{"compound": "AlLa3O", "space_group": "#123", "method": "MACE-MPA-0 (machine-learned potential)", "volume per atom [Å³ per atom]": 24.4}
{"compound": "H4GeNCl3", "space_group": "#146", "system": "at 0.5 GPa", "method": "r2SCAN+D3(BJ)", "remark": "without LO-TO splitting", "highest-frequency Γ mode without LO–TO splitting [1/cm]": 3414}